DFT results

[r²SCAN+rVV10] orthorhombic Ba3Pt (space group Cmmm, orthorhombic): electrons per atom (filled shells, Ba 5p) = 6.0, band centre from the Fermi level (filled shells, Ba 5p) = -14.37 eV, electrons per atom (filled shells, Pt 5d) = 9.5, band centre from the Fermi level (filled shells, Pt 5d) = -3.10 eV
[DFT-r2SCAN] tetragonal Sr3TiO5 (space group I4/mcm, tetragonal): electrons per atom (filled shells, Ti 3d) = 2.2, band centre from the valence band top (filled shells, Ti 3d) = -3.69 eV, electrons per atom (filled shells, O 2p) = 5.2, band centre from the valence band top (filled shells, O 2p) = -2.57 eV